First-principles data

DFT-HSE06 gives an N vacancy near the interface of Al2SiO5 on GaN(0001) (4.1 Å into the GaN from interface 1, the Ga face, (0001), of GaN against Al2SiO5, at a site bonded to 4 Ga) (remark: one site in one model; this method missed its lab check) a transition level above valence band of GaN (+3/+1) of 0.42 eV, a transition level below conduction band of GaN (+3/+1) of 2.80 eV, a transition level above valence band of amorphous Al2SiO5 (+3/+1) of 1.20 eV, a transition level below conduction band of amorphous Al2SiO5 (+3/+1) of 4.52 eV, a transition level above valence band of GaN (+1/0) of 2.95 eV and a transition level below conduction band of GaN (+1/0) of 0.26 eV.

HISS gives F on N's site with added H near the interface of SiO2 on the polar faces of GaN (3.2 Å into the GaN from interface 1, the Ga face, (0001), of GaN against SiO2) (remark: one site in one model; an unsure charge correction; its depth differs with its charge; the same calculation in HSE06 missed its lab check) a transition level above valence band of GaN (+3/+1) of 1.99 eV.

DFT-HSE06 gives V_N + H near the Al₂O₃/GaN(0001) interface (4.1 Å into the GaN from interface 1, the Ga face, (0001), of GaN against Al2O3) (remark: one site in one model; one charge is only metastable; the passivant doesn't stay bonded at the defect; its depth differs with its charge; this method missed its lab check) a transition level above valence band of GaN (+4/+2) of -0.26 eV and a transition level above valence band of GaN (+3/+2) of -0.92 eV.

DFT-r2SCAN predicts that nitrogen vacancy (V_N) in the vicinity of the HfO₂/GaN(0001) interface (1.5 Å into the GaN from interface 1, the Ga face, (0001), of GaN against HfO2, at a site bonded to 4 Ga) (remark: one site in one model; a metastable level in HSE06; the same calculation in HSE06 missed its lab check) has a transition level above valence band of GaN (0/-1) of 2.07 eV.

TASK predicts that an Al vacancy near the interface of pseudomorphic Al₀.₅Ga₀.₅N on GaN(0001) (1.0 Å into the Al0.5Ga0.5N from interface 2, the N face, (000-1), of GaN against Al0.5Ga0.5N, at a site bonded to 4 N) (remark: one site in one model; the same calculation in HSE06 missed its lab check) has a transition level above valence band of GaN (0/-1) of 0.77 eV, a transition level above valence band of GaN (-1/-2) of 1.23 eV and a transition level above valence band of GaN (-2/-3) of 1.59 eV.

DFT-HSE06 predicts that an N vacancy with added O near the interface of Si₃N₄ on the polar faces of GaN (1.4 Å into the GaN from interface 1, the Ga face, (0001), of GaN against Si3N4) (remark: one site in one model; one charge is only metastable; this method missed its lab check) has a transition level above valence band of GaN (+1/-1) of 3.79 eV.

DFT-HSE06 predicts that O on N's site with added H near the interface of pseudomorphic Al0.25Ga0.75N on GaN(0001) (3.4 Å into the Al0.25Ga0.75N from interface 1, the Ga face, (0001), of GaN against Al0.25Ga0.75N) (remark: one site in one model; one charge is only metastable; its depth differs with its charge; this method missed its lab check) has a transition level above valence band of GaN (+2/+1) of 3.35 eV.